| Formula | System | Functional | Remark | Result |
|---|---|---|---|---|
| indium gallium zinc oxide (InGaZnO4) | primary knock-on oxygen atom, layered, ordered Ga/Zn sites, lattice constants b < a < c, 2 Ga + 2 Zn neighbours, 182 atoms, T = 0 K, PKA direction [0.73 1 0.09], 38° from the nearest bond direction, impact parameter 0.5 Å on the O atom 3.2 Å along the path | r2SCAN molecular dynamics | may be off, as a trajectory didn't conserve energy well | peak displacement of the struck atom (15.7 eV recoil) 4.04 Å |
| Si2N2O | recoiling Si atom, sinoite structure, axes c < b < a, bonded to 3 N and 1 O, 200-atom cell at 0 K, kicked along [-0.32 1 -0.84], 36° from pointing at a bonded neighbour, on a line that passes 1.0 Å from the O atom 3.6 Å ahead | r2SCAN molecular dynamics | - | peak displacement of the struck atom (32.6 eV recoil) 3.10 Å; peak displacement of the struck atom (35.7 eV recoil) 3.18 Å; peak displacement of the struck atom (42.8 eV recoil) 3.42 Å; peak displacement of the struck atom (51.4 eV recoil) 3.62 Å; peak displacement of the struck atom (56.3 eV recoil) 4.38 Å; peak displacement of the struck atom (61.6 eV recoil) 5.11 Å |